Calculated properties

amorphous HfO2 with 6.7 OH per nm², carrying the product of Ru(tmm)(CO)3 → Ru(tmm)(CO)2* + CO, H2 adsorbed, 1.19 nm² slab cell, gas phase at 10 Pa
functional: transition-state theory on ωB97M-V//r2SCAN+rVV10
remark: not checked against measurements; one patch of a glass that a learned potential made
common logarithm of the fraction of sites occupied by the intact molecule at equilibrium at 250 °C, disregarding reactions: -7.0

pristine Ru(10-10), reaction HfCl4 → HfCl4* (between the inhibitors) at a full inhibitor layer of (dimethylamino)trimethylsilane (bound by SiMe3(NMe2) → SiC5H14N* + ½ H2; 2.2 per nm²), supercell area of 0.92 nm²
functional: optB88-vdW//r2SCAN+rVV10
remark: not checked against measurements; its electronic state is in doubt; r2SCAN+rVV10's magnetism here may be an artefact; the top may be a constrained point on the way into the layer
ΔE‡ relative to the separated reactants: -0.48 eV
activation energy E_a referenced to the adsorbed state: 0.44 eV

TiN (100), bare, reaction MoCl5 → MoCl5* (between the inhibitors) at a full inhibitor layer of benzenethiol (bound by PhSH → C6H5S* + ½ H2; 2.8 per nm²), 1.78 nm² slab cell, gas phase at 10 Pa
functional: transition-state theory on rev-vdW-DF2//r2SCAN+rVV10
remark: not checked against measurements; a lower path may exist; from a constrained structure, not a true saddle; the inhibitors move aside, over an unknown barrier; the top may be a constrained point on the way into the layer; with estimated vibrations
log10 of the forward rate constant from the adsorbed state (s⁻¹) at 400 °C: -0.7

OH-terminated α-cristobalite SiO2(101) (single silanols, 4.9 OH/nm²), reaction O-[C3H9Si]* + MoCl5 → O-MoCl4* + [C3H9Si]Cl at a full inhibitor layer of (dimethylamino)trimethylsilane (bound by SiMe3(NMe2) + H* → SiC3H9* + C2H7N; 2.5 per nm²), supercell area of 1.63 nm²
functional: r2SCAN+rVV10
remark: not checked against measurements
reaction energy with the products still adsorbed, referenced to the separated reactants: 0.15 eV
overall reaction energy, separated reactants to separated products: -0.07 eV